{"formula": "tetragonal AuMo₂", "sg": "I4/mmm, no. 139", "xc": "LDA", "average volume per atom [Å³ per atom]": 15.4}
{"formula": "tetragonal AsV", "sg": "I4₁md, no. 109", "xc": "WC", "remark": "doubtful: it includes the strain energy of another functional's geometry", "ΔEf [eV/atom]": -0.49}